Simulation summary

We ran r²SCAN+U on tetragonal Ca<sub>2</sub>Fe<sub>2</sub>O<sub>5</sub> (P4mm, No. 99) and found that its formation energy per atom is -2.36 eV per atom. As measured, Ca2Fe2O5 (Pnma) has a formation enthalpy of -511.3 kcal/mol (298 K).
When monoclinic Mn<sub>3</sub>Pd<sub>2</sub>F<sub>10</sub> (P2<sub>1</sub>/c, No. 14) is calculated with r²SCAN+U, the largest site-resolved magnetic moment is 4.23 Bohr magnetons, the saturation magnetisation μ_0M_s is 0.00 T and the energy advantage of parallel spin alignment over the best alternative arrangement is -67 meV per magnetic atom.
When triclinic AuTeBr<sub>7</sub> (P-1, No. 2) is calculated with HSE06, the calculated E<sub>g</sub> is 2.20 eV.
When LiBeF3 (Ibam) is calculated with PBE, the net magnetic moment μ is 0.00 μB/atom.
We ran r2SCAN on Ca2FeN2 (C2/m) and found that its crystal density is 3.49 g/cm³, its formation energy with respect to competing phases is -27 meV per atom and its E<sub>coh</sub> is 4.58 eV per atom.
We ran r²SCAN+U with independent particles and HSE06's gap, where absorption reaches 1 per μm on Li5Fe3O8 (F222) (gap: HSE06, wavelength: 589, thickness: 500) (remark: by direct transitions alone, 0.12 eV above the indirect gap) and found that its photon energy at which the absorption coefficient reaches 1 μm⁻¹ is 2.02 eV.
When AuRb3Te2 (R-3c, #167) is calculated with PBE, the volume per atom is 47.7 Å3/atom.
We ran r2SCAN on orthorhombic Cs<sub>2</sub>LiYSb<sub>2</sub> (Ibam, No. 72) and found that its volume per atom is 40.1 Å3/atom.